Compound	System	Method	Remark	Result
rutile TiO2 with 1 Al for Ti and 1 interstitial H in 8 formula units	lowest arrangement found, (101) film clamped to the lattice of SnO2, space group P1	DD-PBE0 on r²SCAN+rVV10 geometries	not checked against measurements; for one orientation of the dopants	calculated band gap 3.77 eV
dissociation of MoH2F3 into MoH2F2 and F in the gas phase	-	B2GP-PLYP-D3(BJ)//ωB97X-D3(BJ)	not checked against measurements; a ground state's spin is unsure	energy required to break the bond at T = 0 K 4.34 eV